Simulation summary

## BiCdInBr6 in P312
PBEsol results
single-crystal elastic constant C33: 15.61 GPa
single-crystal elastic constant C44: 6.77 GPa
maximum zone-centre phonon frequency ω_max of the modelled cell: 149.8 1/cm
Poisson's ratio (Voigt–Reuss–Hill average): 0.354
longitudinal acoustic velocity (polycrystalline average): 2.193 km s⁻¹
aggregate shear-wave velocity V_S: 1.043 km s⁻¹

## YPt5As in P4/mmm
PBEsol results
single-crystal elastic constant C33: 296.6 GPa
single-crystal elastic constant C44: 62.47 GPa
Poisson's ratio (Voigt–Reuss–Hill average): 0.349
longitudinal acoustic velocity (polycrystalline average): 4.224 km s⁻¹
aggregate shear-wave velocity V_S: 2.033 km s⁻¹
Debye temperature derived from elastic moduli: 266.3 K

## Pd2ScSi2 in I4/mmm
PBEsol results
single-crystal elastic constant C33: 248.6 GPa
single-crystal elastic constant C44: 54.76 GPa
Poisson's ratio (Voigt–Reuss–Hill average): 0.365
longitudinal acoustic velocity (polycrystalline average): 5.616 km s⁻¹
aggregate shear-wave velocity V_S: 2.590 km s⁻¹
Debye temperature derived from elastic moduli: 346.7 K

## IrRu2Ti3 in P4/mmm
PBEsol results
single-crystal elastic constant C33: 399.5 GPa
single-crystal elastic constant C44: 95.46 GPa
unscreened plasma energy averaged over polarisation directions: 4.221 eV
Drude plasma frequency for light polarized in the basal plane: 4.582 eV
ħω_p,c: 3.385 eV
ρ × λ (directional average): 12.49 10⁻¹⁶ Ω m²

## Cu2SrSiS4 in I-42m
PBEsol results
single-crystal elastic constant C33: 56.01 GPa
single-crystal elastic constant C44: 25.98 GPa
Poisson's ratio (Voigt–Reuss–Hill average): 0.351
longitudinal acoustic velocity (polycrystalline average): 4.857 km s⁻¹
aggregate shear-wave velocity V_S: 2.325 km s⁻¹
Debye temperature derived from elastic moduli: 290.8 K

## ordered Ge2.5Si1.5C in R3m
r²SCAN results
single-crystal elastic constant C33: 254.4 GPa
single-crystal elastic constant C44: 64.69 GPa
Poisson's ratio (Voigt–Reuss–Hill average): 0.227
estimated Vickers hardness (empirical correlation): 9.950 GPa
longitudinal acoustic velocity (polycrystalline average): 6.447 km s⁻¹
aggregate shear-wave velocity V_S: 3.833 km s⁻¹

## SnInAg2Sb2 in R3m
HSE06 results
single-crystal elastic constant C33: 68.70 GPa
single-crystal elastic constant C44: 3.45 GPa
Poisson's ratio (Voigt–Reuss–Hill average): 0.450
longitudinal acoustic velocity (polycrystalline average): 3.000 km s⁻¹
aggregate shear-wave velocity V_S: 0.908 km s⁻¹
Debye temperature derived from elastic moduli: 104.2 K

## Li2KSbS4 in I-42m
PBEsol results
single-crystal elastic constant C33: 28.43 GPa
single-crystal elastic constant C44: 14.76 GPa
maximum zone-centre phonon frequency ω_max of the modelled cell: 372.8 1/cm
Poisson's ratio (Voigt–Reuss–Hill average): 0.275
longitudinal acoustic velocity (polycrystalline average): 4.128 km s⁻¹
aggregate shear-wave velocity V_S: 2.301 km s⁻¹

## HfZrVN3 in P63mc
PBEsol results
single-crystal elastic constant C33: 567.0 GPa
single-crystal elastic constant C44: 119.6 GPa
Poisson's ratio (Voigt–Reuss–Hill average): 0.269
longitudinal acoustic velocity (polycrystalline average): 7.145 km s⁻¹
aggregate shear-wave velocity V_S: 4.016 km s⁻¹
Debye temperature derived from elastic moduli: 607.0 K

## GaTaHfC in P-3m1
PBEsol results
single-crystal elastic constant C33: 295.6 GPa
single-crystal elastic constant C44: 131.3 GPa
Poisson's ratio (Voigt–Reuss–Hill average): 0.223
longitudinal acoustic velocity (polycrystalline average): 5.242 km s⁻¹
aggregate shear-wave velocity V_S: 3.129 km s⁻¹
Debye temperature derived from elastic moduli: 419.1 K

## ZnB2GeO6 in R-3
PBEsol results
single-crystal elastic constant C33: 228.6 GPa
single-crystal elastic constant C44: 53.86 GPa
Poisson's ratio (Voigt–Reuss–Hill average): 0.294
longitudinal acoustic velocity (polycrystalline average): 7.727 km s⁻¹
aggregate shear-wave velocity V_S: 4.173 km s⁻¹
Debye temperature derived from elastic moduli: 672.7 K

## LaCoAl4Ge2 in R-3m
PBEsol results
single-crystal elastic constant C33: 156.4 GPa
single-crystal elastic constant C44: 54.40 GPa
Poisson's ratio (Voigt–Reuss–Hill average): 0.268
longitudinal acoustic velocity (polycrystalline average): 5.639 km s⁻¹
aggregate shear-wave velocity V_S: 3.172 km s⁻¹
Debye temperature derived from elastic moduli: 393.3 K